DFT results

| crystal | functional | energy per unit interface area [J m-2] |
|---|---|---|
| Lu₃Si₅–Si (111) interface, with Mo segregation | r²SCAN | 0.61 |
| AuGa–AlGaN₂ (101̄0) interface | r²SCAN | 1.26 |